Computed values

| Crystal | Symmetry | Functional | Volume [Å³ per atom] |
|---|---|---|---|
| orthorhombic ThCrS₃ | Pnma | r²SCAN+rVV10 | 20.5 |
| orthorhombic WCs₂O₃Te | Cmc2₁ | r²SCAN+rVV10 | 30.0 |